Computed values

Q: What does HSE06+D3 give for Al2CsSbTe2 in P4_2/mmc, #131?
A: The magnetization M is 0.00 Bohr magnetons per atom.

Q: What does r2SCAN give for AuAg7Si2O8 in P1, #1?
A: The magnetization M is 0.00 Bohr magnetons per atom.